Ti4C3N (R-3m) was studied in r²SCAN, where its unscreened free-electron (Drude) plasma energy equals 4.42 eV, its minimum unscreened ħω_p over polarizations equals 3.50 eV, its lowest plasmon frequency equals 12.18 eV, its solar absorptivity of the opaque material equals 52 %, its visible light transmittance of a 10 nm film equals 30 % and its bandwidth of hyperbolic dispersion equals 0.00 eV.